DFT results

Calculations on one Ne atom in amorphous Al₃O₃N network (site of lowest insertion energy in one supercell, nearest atom of the unperturbed glass 2.18 Å from its center, tightest contact Ne–Al 2.27 Å, thermal motion neglected) with r²SCAN+rVV10 (remark: a learned potential made the glass) yield a Bader charge of Ne of -0.06 e, a largest displacement of an atom of the glass of 0.21 Å and a strain energy of the glass of 0.12 eV. Calculations on one Ne atom in amorphous La2Si2O7 (at one cell's bottleneck, in a ring of 3 La, 1 Si and 4 O atoms, centred 1.3 Å from the nearest atom of the undisturbed glass, closest contact Ne to O 2.42 Å, at the transition state) with r²SCAN+rVV10 (remark: a learned potential made the glass; bonds of the glass change) yield a Bader charge of Ne of -0.04 e, a largest displacement of an atom of the glass of 1.25 Å and a strain energy of the glass of 0.97 eV.